Simulation summary

Calculations on antipolar orthorhombic (Pbca) ZrO2 with La on 12.5% of the cation sites and compensating vacancies on 3.12% of the O sites, with the dopants filling adjacent cation planes in turn, normal to the polar phase's c axis (stress-free, Zr28La4O62 cell) with LDA (remark: not checked against measurements; the antipolar phase is strongly distorted) yield an E − E_mono of -50.5 meV per formula unit. Calculations on antipolar orthorhombic (Pbca) ZrO2 with Si on 12.5% of the cation sites, with the dopants filling adjacent cation planes in turn, normal to the polar phase's c axis (stress-free, Zr28Si4O64 cell) with r2SCAN (remark: not checked against measurements; the monoclinic phase is strongly distorted) yield an E − E_mono of 81.6 meV per formula unit. With PBEsol, we obtain for Hf₀.₅Zr₀.₅O₂ in the orthorhombic Pbcn structure with 18.8% Si substitution on the cation sublattice (zero pressure, one Hf₁₃Zr₁₃Si₆O₆₄ SQS) (remark: not checked against measurements; the monoclinic phase is strongly distorted) an E − E_mono of 47.6 meV per formula unit. Calculations on ZrO₂ in the tetragonal P42/nmc phase with 25% germanium substitution on the cation sublattice (zero pressure, one Zr₂₄Ge₈O₆₄ SQS) with r2SCAN+rVV10 (remark: this method missed its lab check; the monoclinic phase is strongly distorted; the tetragonal cell is distorted, and is tetragonal only on average) yield an E − E_mono of -13.1 meV per formula unit. With r2SCAN+rVV10, we obtain for antipolar orthorhombic (Pbca) ZrO2 with C on 12.5% of the cation sites (stress-free, one quasi-random Zr28C4O64 cell) (remark: not checked against measurements) an E − E_mono of 48.4 meV per formula unit. With r2SCAN+rVV10, we obtain for ZrO₂ in the tetragonal P42/nmc phase with 12.5% germanium substitution on the cation sublattice (zero pressure, one Zr₂₈Ge₄O₆₄ SQS) (remark: this method missed its lab check; the monoclinic phase is strongly distorted; the tetragonal cell is distorted, and is tetragonal only on average) an E − E_mono of -15.8 meV per formula unit. With r2SCAN+rVV10, we obtain for HfO₂ in the tetragonal P42/nmc phase with 25% germanium substitution on the cation sublattice (zero pressure, one Hf₂₄Ge₈O₆₄ SQS) (remark: this method missed its lab check; the monoclinic phase is strongly distorted; the tetragonal cell is distorted, and is tetragonal only on average) an E − E_mono of 3.2 meV per formula unit. Calculations on ZrO₂ in the tetragonal P42/nmc phase with 37.5% titanium substitution on the cation sublattice (zero pressure, one Zr₂₀Ti₁₂O₆₄ SQS) with HSE06 on r2SCAN+rVV10 geometries (remark: the same calculation in r2SCAN+rVV10 missed its lab check; the tetragonal cell is distorted, and is tetragonal only on average) yield an E − E_mono of 37.4 meV per formula unit. Calculations on t-phase Hf₀.₅Zr₀.₅O₂ (space group P42/nmc) with 9.38 cation% Al and 9.38 cation% P (zero pressure, one Hf₁₃Zr₁₃Al₃P₃O₆₄ SQS) with r2SCAN+rVV10 (remark: this method missed its lab check; the tetragonal cell is distorted, and is tetragonal only on average) yield an E − E_mono of -83.6 meV per formula unit. Calculations on t-phase (P42/nmc) ZrO₂ with Ge dopants on 12.5% of cation sites filling adjacent cation planes in turn, planes normal to b in the polar phase (relaxed lattice, Zr₂₈Ge₄O₆₄ simulation cell) with r2SCAN+rVV10 (remark: this method missed its lab check; the monoclinic phase is strongly distorted) yield an E − E_mono of -22.0 meV per formula unit. Calculations on orthorhombic antipolar ZrO₂ (space group No. 61, Pbca) containing germanium on 18.8% of its cation sites (zero pressure, one Zr₂₆Ge₆O₆₄ SQS) with PBEsol (remark: not checked against measurements; the monoclinic phase is strongly distorted) yield an E − E_mono of 94.3 meV per formula unit. Calculations on non-polar orthorhombic (Pbcn) Hf0.5Zr0.5O2 with Ti on 37.5% of the cation sites (stress-free, one quasi-random Ti12Hf10Zr10O64 cell) with r2SCAN+rVV10 (remark: not checked against measurements) yield an E − E_mono of 33.8 meV per formula unit.